We ran MEAM (force field) on wurtzite AlN [P63mc] (-0.5% uniaxial strain along [0001]) and found that its E(ε) − E(0) is 0.191 meV atom⁻¹ and its axial stress under uniaxial loading (tensile positive) is -1.176 GPa.